WC run on In2Pd2AuNi (P3m1) finished: ΔHf = -0.32 eV per atom
r²SCAN+D3(BJ) run on In2S3 (R-3m) finished: ΔHf = -0.80 eV per atom [experiment: In2S3 (SOL-A): formation enthalpy = -85 kcal/mol (298 K)]
DFT-r2SCAN run on Bi2Hg3 (Pn-3m) (remark: doubtful: it includes the strain energy of another functional's geometry) finished: ΔHf = 0.27 eV per atom
DFT-r2SCAN run on Li6O2ClBr (P4/mmm) finished: ΔHf = -1.94 eV per atom
DFT (LDA) run on GaAl2YO6 (R3) (remark: doubtful: it includes the strain energy of another functional's geometry) finished: ΔHf = -3.17 eV per atom
DFT-PBEsol run on VIrSi (F-43m) finished: ΔHf = -0.61 eV per atom
SevenNet-l3i5+D3(BJ) (machine-learned potential) run on Zr2SrBaO6 (Pmm2) finished: ΔHf = -3.30 eV per atom
PBE+D3 run on ZnCd4Te5 (Imm2) finished: ΔHf = -0.54 eV per atom
DFT-r2SCAN run on MgO (Fm-3m) finished: ΔHf = -2.97 eV per atom [experiment: formation enthalpy = -601.7 kJ/mol (298.15 K, coarse-grained)]
PET-OMat-S (machine-learned potential) run on TaNb3As2Bi2 (Cm) finished: ΔHf = -0.11 eV per atom
PET-OMAD-S (machine-learned potential) run on CdTaScAs (Pmmn) finished: ΔHf = -0.22 eV per atom
PW91 run on WNb3O8 (P2/m) (remark: doubtful: it includes the strain energy of another functional's geometry) finished: ΔHf = -2.46 eV per atom
DFT-r2SCAN run on VPtSi (F-43m) (remark: doubtful: it includes the strain energy of another functional's geometry) finished: ΔHf = -0.56 eV per atom
DFT-PBEsol run on Al2PAs (R3m) finished: ΔHf = -0.50 eV per atom
rev-vdW-DF2 run on Sc4SeS5, sheet (remark: doubtful: it includes the strain energy of another functional's geometry) finished: ΔHf = -1.81 eV per atom
PET-OMat-S (machine-learned potential) run on Fe2Pd3Co (Amm2) finished: ΔHf = 0.03 eV per atom
PET-OMat-S (machine-learned potential) run on Bi2Ba (Cmcm) finished: ΔHf = -0.59 eV per atom
SCAN run on PbGeSeTe (P4/mmm) (remark: doubtful: it includes the strain energy of another functional's geometry) finished: ΔHf = -0.17 eV per atom
MS2 run on phenacite-type Ge3N4 (remark: doubtful: it includes the strain energy of another functional's geometry) finished: ΔHf = -0.05 eV per atom [experiment: Ge3N4 (phase not stated): formation enthalpy = -15.7 kcal/mol (298 K)]
DFT (LDA) run on Ga2Al3As4Sb (R3m) (remark: doubtful: it includes the strain energy of another functional's geometry) finished: ΔHf = -0.31 eV per atom
PET-OMat-S (machine-learned potential) run on Al5GaN6 (P-6m2) finished: ΔHf = -1.16 eV per atom
r²SCAN+rVV10 run on VGaS2Se2 (P2/m) (remark: doubtful: it includes the strain energy of another functional's geometry) finished: ΔHf = -0.62 eV per atom
DFT-r2SCAN run on PdCs3F5 (P4/mbm) finished: ΔHf = -2.51 eV per atom
MS2 run on GeBiSb3Te7 (P3m1) (remark: doubtful: it includes the strain energy of another functional's geometry) finished: ΔHf = -0.09 eV per atom